{"compound": "Cs3Li2Mn3Se6", "space_group": "F222", "method": "r2SCAN", "remark": "the magnetic order is undecided", "maximum local magnetic moment [μ_B]": 4.20, "μ_0M [T]": 0.41, "magnitude of the spin polarisation P at the Fermi energy [%]": 100, "magnetic energy difference ΔE = E_other − E_FM (lowest-energy other order) [meV per magnetic atom]": 1.1}